Computed values

A Mg-for-Si substitution adjacent to a Li interstitial in α-quartz SiO$_2$ (charge 0, spin 1/2, about C1 symmetry, nucleus: Li with 4 O at 1.87 to 2.07 Å and 1 Mg at 2.60 Å, part of the defect, 4.0 Å from the atom with the most spin) was studied in DD-PBE0 on HSE06 geometries, where its ⁷Li Fermi contact coupling A$_{iso}$ equals -0.10 MHz, its lithium-7 axial hyperfine parameter (A∥ − a$_{iso}$)/2 equals 0.43 MHz, its C$_Q$(⁷Li) equals -0.18 MHz and its Voronoi spin population of the atom equals 0.000 electrons.
Li on Ga's site next to interstitial Li in wurtzite GaN (P63mc) (charge +1, spin 1, about Cs symmetry, nucleus: Li with 4 N at 1.96 to 2.15 Å, 1 Li at 2.09 Å and 3 Ga at 2.48 to 2.51 Å, part of the defect, 2.0 Å from the atom with the most spin) was studied in DD-PBE0 on HSE06 geometries, where its ⁷Li Fermi contact coupling A$_{iso}$ equals 5.86 MHz, its lithium-7 axial hyperfine parameter (A∥ − a$_{iso}$)/2 equals 1.98 MHz, its C$_Q$(⁷Li) equals 0.23 MHz and its Voronoi spin population of the atom equals 0.038 electrons.